First-principles data

formula & space group & system & theory & remark & result \\
\hline
wurtzite AlN & - & Al-on-N antisite, charge +1, spin 3/2, about C3v symmetry, nucleus: Al with 4 N at 1.87 to 1.90 Å, 4.91 Å from the atom with the most spin, mean of 6 alike & DD-PBE0 on HSE06 geometries & the sign means little, as η is near 1 & ²⁷Al quadrupolar coupling constant -2.61 MHz \\
α-Al₂O₃ & #167 & complex of C at the Al position and an Al vacancy, charge 0, spin 1, about C1 symmetry, nucleus: Al with 6 O at 1.84 to 1.98 Å, 1.87 Å from the atom with the most spin & DD-PBE0 on HSE06 geometries & the ground state is unsure & ²⁷Al quadrupolar coupling constant -2.99 MHz; Voronoi spin population of the atom -0.008 electrons \\